Calculated properties

| Crystal | Symmetry | Case | Theory | Remark | Surface energy γ [J m-2] |
|---|---|---|---|---|---|
| monoclinic In$_{6}$P$_{5}$As | Cm | (010) face, 12.5 Å slab | PBE | doubtful: it includes the strain energy of another functional's geometry | 0.6 |
| orthorhombic ordered Hf$_{0.5}$Ti$_{0.5}$Si$_{2}$ | F222 | (110) face, 6.3 Å slab | PBEsol | - | 2.4 |